r2SCAN shifted to the HSE06 gap run on CeRhSi (Pnma) finished: calculated absorption edge offset above E_g = 0.08 eV, direct absorption onset at α = 10 μm⁻¹ = 0.40 eV, coefficient of direct absorption for 589 nm light = 60 per μm, ideal solar cell efficiency for a 0.5 μm thick absorber with direct absorption only = 4.0 %
r2SCAN+rVV10 shifted to the HSE06 gap run on Tl2Ag2ThTe4 (C2/m) finished: calculated absorption edge offset above E_g = 0.38 eV, direct absorption onset at α = 10 μm⁻¹ = 2.37 eV, coefficient of direct absorption for 589 nm light = 2.0 per μm, ideal solar cell efficiency for a 0.5 μm thick absorber with direct absorption only = 19.8 %
r2SCAN+rVV10 shifted to the HSE06 gap run on PdRuBr6 (C2/m) finished: calculated absorption edge offset above E_g = 0.08 eV, direct absorption onset at α = 10 μm⁻¹ = 1.87 eV, coefficient of direct absorption for 589 nm light = 19 per μm, ideal solar cell efficiency for a 0.5 μm thick absorber with direct absorption only = 29.3 %
r2SCAN shifted to the HSE06 gap run on Na2Mn3PuS6 (C2/m) finished: calculated absorption edge offset above E_g = 0.07 eV, direct absorption onset at α = 10 μm⁻¹ = 1.48 eV, coefficient of direct absorption for 589 nm light = 36 per μm, ideal solar cell efficiency for a 0.5 μm thick absorber with direct absorption only = 30.9 %
r2SCAN+rVV10 shifted to the HSE06 gap run on Bi3PS3 (P2_1/m) finished: calculated absorption edge offset above E_g = 0.13 eV, direct absorption onset at α = 10 μm⁻¹ = 1.28 eV, coefficient of direct absorption for 589 nm light = 66 per μm, ideal solar cell efficiency for a 0.5 μm thick absorber with direct absorption only = 24.8 %
r2SCAN+rVV10 shifted to the HSE06 gap run on C14H13NO6 (P-1) finished: calculated absorption edge offset above E_g = 0.03 eV, direct absorption onset at α = 10 μm⁻¹ = 2.52 eV, coefficient of direct absorption for 589 nm light = 0.00 per μm, ideal solar cell efficiency for a 0.5 μm thick absorber with direct absorption only = 4.4 %
r2SCAN shifted to the HSE06 gap run on Sr2Ag(AsO4)2 (C2/m) finished: calculated absorption edge offset above E_g = 0.14 eV, direct absorption onset at α = 10 μm⁻¹ = 2.36 eV, coefficient of direct absorption for 589 nm light = 0.00 per μm, ideal solar cell efficiency for a 0.5 μm thick absorber with direct absorption only = 6.7 %
r2SCAN shifted to the HSE06 gap run on Li2CeNdO2Te2 (P4mm) (remark: 4f levels left out) finished: calculated absorption edge offset above E_g = 0.20 eV, direct absorption onset at α = 10 μm⁻¹ = 5.13 eV, coefficient of direct absorption for 589 nm light = 0.00 per μm, ideal solar cell efficiency for a 0.5 μm thick absorber with direct absorption only = 3.9 %
r2SCAN+rVV10 shifted to the HSE06 gap run on KPaSe2S (P4/mmm) finished: calculated absorption edge offset above E_g = 0.06 eV, direct absorption onset at α = 10 μm⁻¹ = 1.78 eV, coefficient of direct absorption for 589 nm light = 30 per μm, ideal solar cell efficiency for a 0.5 μm thick absorber with direct absorption only = 28.6 %
r2SCAN+rVV10 shifted to the HSE06 gap run on K3CeSc3Se8 (R-3m) finished: calculated absorption edge offset above E_g = 0.48 eV, direct absorption onset at α = 10 μm⁻¹ = 2.54 eV, coefficient of direct absorption for 589 nm light = 0.20 per μm, ideal solar cell efficiency for a 0.5 μm thick absorber with direct absorption only = 13.5 %
r2SCAN+rVV10 shifted to the HSE06 gap run on Rb3CeSc3Se8 (R-3m) finished: calculated absorption edge offset above E_g = 0.46 eV, direct absorption onset at α = 10 μm⁻¹ = 2.51 eV, coefficient of direct absorption for 589 nm light = 0.22 per μm, ideal solar cell efficiency for a 0.5 μm thick absorber with direct absorption only = 14.2 %
r2SCAN+rVV10 shifted to the HSE06 gap run on NaCrGeS3 (P2_1/m) finished: calculated absorption edge offset above E_g = 0.12 eV, direct absorption onset at α = 10 μm⁻¹ = 2.30 eV, coefficient of direct absorption for 589 nm light = 4.1 per μm, ideal solar cell efficiency for a 0.5 μm thick absorber with direct absorption only = 22.7 %